Computed values

With r2SCAN on r2SCAN+rVV10 geometries, we obtain for an unsupported 6-cation-layer HfO2 (-111) slab cleaved from the monoclinic P21/c phase (bare, doped with 2 Al for Hf and 1 O vacancy per 44 Å² cell, dopants in the second cation layer) (remark: not checked against measurements) a solution energy (taking up corundum and giving off monoclinic HfO2) of 1.189 eV per Al and a change on doping in the vacuum-level step (face near the dopants minus far face) of -0.28 eV.